First-principles data

initially unpassivated iridium (100) surface with chlorine adsorbed to an areal density of 13.6 atoms/nm², periodic surface cell, 1.18 nm² in area / r²SCAN+rVV10 (remark: a rebuilt layer, which a real surface needn't reach; from a provisional projection) / mean ICOHP of the intact back bonds to Ir before the modification (surface Ir bonded to 1 Cl of the added atoms): -1.61 eV / mean ICOHP of the intact back bonds to Ir after the modification (surface Ir bonded to 1 Cl of the added atoms): -1.59 eV